PBEsol predicts that the V₃Se₄(110) surface (C2/m) (16.0 Å film) (remark: not the ground state) has a total magnetic moment per atom of 0.4 Bohr magnetons per atom.
SevenNet-0 (machine-learned potential) predicts that FeAl₃ (iron trialuminide) (P4₂/mnm) has a mean atomic volume of 16 Å³ per atom.
r²SCAN predicts that the Ir₃Se₂Te₄(100) surface (C2/m) (9.7 Å film) has an E_surf of 0.8 J/m^2.
HSE06 predicts that the B₃N₂P(100) surface (I4̄m2) (5.5 Å film) has an electron affinity χ of 4.0 eV.
LAK predicts that Pb₈PdAg (C222) has an electronic DOS in a window of about ±0.4 eV centered on the Fermi energy of 0.449 states/eV per atom.
HSE06 gives RuZr₆Te₂ (P6̄2m) a calculated bandgap energy of 0.0 eV.
HISS gives Rh_Sc (8-fold site) in Sc₅Si₃ (P6₃/mcm) (1 in 20) an electronic DOS in a window of about ±0.4 eV centered on the Fermi energy of 0.425 states/eV per atom.
SOGGA11 gives Zn₃Mo (Pm3̄m) an electronic DOS in a window of about ±0.4 eV centered on the Fermi energy of 0.313 states/eV per atom.